DFT results

Task: estimate the r2SCAN meta-GGA result for hexagonal AlCuTi₆ [No. 187].
Answer: Fermi-level density of states 0.73 per eV per atom

Q: What does r2SCAN meta-GGA give for tetragonal BiGa₂Y [No. 123]?
A: The Fermi-level density of states is 0.27 per eV per atom.

Q: What does r2SCAN meta-GGA give for tetragonal Ta₃Ge₂ [No. 127]?
A: The Fermi-level density of states is 0.53 per eV per atom.

Task: estimate the r2SCAN meta-GGA result for tetragonal Tc₃Nb₂Zr [No. 123].
Answer: Fermi-level density of states 0.40 per eV per atom

Task: estimate the r2SCAN meta-GGA result for monoclinic RhScY₃ [No. 12].
Answer: Fermi-level density of states 1.01 per eV per atom

Task: estimate the r2SCAN meta-GGA result for monoclinic Ga₄Zn₅Ag₂ [No. 12].
Answer: Fermi-level density of states 0.30 per eV per atom

Task: estimate the r2SCAN meta-GGA result for tetragonal Ni₄Y₂AsP₃ [No. 115].
Answer: Fermi-level density of states 0.34 per eV per atom

Q: What does r2SCAN meta-GGA give for cubic SnTa₆Sb [No. 200]?
A: The Fermi-level density of states is 0.74 per eV per atom.

Q: What does r2SCAN meta-GGA give for tetragonal In₂AuIrMg₂Li₂ [No. 115]?
A: The Fermi-level density of states is 0.35 per eV per atom.

Task: estimate the r2SCAN meta-GGA result for tetragonal SnPt₉Mg₂ [No. 123].
Answer: Fermi-level density of states 0.74 per eV per atom

Task: estimate the r2SCAN meta-GGA result for tetragonal RuMg₂Sc₃ [No. 123].
Answer: Fermi-level density of states 0.40 per eV per atom

Q: What does r2SCAN meta-GGA give for monoclinic Zn₄Pt₂Ba₃ [No. 12]?
A: The Fermi-level density of states is 0.67 per eV per atom.

Task: estimate the r2SCAN meta-GGA result for tetragonal CrV₄Si₃ [No. 140].
Answer: Fermi-level density of states 0.63 per eV per atom

Q: What does r2SCAN meta-GGA give for hexagonal GaIrTa [No. 187]?
A: The Fermi-level density of states is 0.35 per eV per atom.

Task: estimate the r2SCAN meta-GGA result for tetragonal Pt₉PdFe₂ [No. 123].
Answer: Fermi-level density of states 0.73 per eV per atom

Q: What does r2SCAN meta-GGA give for tetragonal IrFeKP₂ [No. 119]?
A: The Fermi-level density of states is 0.047 per eV per atom.

Task: estimate the r2SCAN meta-GGA result for tetragonal PtV₂Ge [No. 123].
Answer: Fermi-level density of states 0.48 per eV per atom

Q: What does r2SCAN meta-GGA give for Ba6Sr2RhAu [Fm-3m]?
A: The Fermi-level density of states is 0.76 per eV per atom.

Task: estimate the r2SCAN meta-GGA result for Y3ZnSi3 [Imm2].
Answer: Fermi-level density of states 0.43 per eV per atom

Task: estimate the r²SCAN+rVV10 result for monoclinic PtPSe₄ [No. 12].
Answer: Fermi-level density of states 0.43 per eV per atom

Q: What does r2SCAN meta-GGA give for orthorhombic RuMnLa [No. 74]?
A: The Fermi-level density of states is 0.68 per eV per atom.

Q: What does r2SCAN meta-GGA give for MnFeIrAl [F-43m]?
A: The Fermi-level density of states is 0.43 per eV per atom.

Q: What does r2SCAN meta-GGA give for tetragonal Ga₂InAg₉ [No. 123]?
A: The Fermi-level density of states is 0.31 per eV per atom.

Q: What does r2SCAN meta-GGA give for tetragonal Mn₂WTi [No. 123]?
A: The Fermi-level density of states is 0.24 per eV per atom.